r2SCAN+rVV10 run on clean (111) surface of platinum, full inhibitor layer of pyridine (bound by pyridine → C5H4N* + ½ H2), 1.67 nm² cell, 4.2 molecules per nm² finished: mean interatomic distance of the C-Pt bonds to the surface = 2.00 Å, mean interatomic distance of the N-Pt bonds to the surface = 2.05 Å, mean charge of a molecule's largest adsorbed fragment from Bader analysis = -0.15 e, μ_cell(inhibited) − μ_cell(uninhibited), positive for the positive end outward = 2.88 e Å